First-principles data

Task: estimate the DFT-HSE06 result for Sc2HfZr3Al6 [C2] (remark: doubtful: it includes the strain energy of another functional's geometry).
Answer: E_rel (reference: Imm2 ordering, 33% unlike pairs) -4.343 meV/atom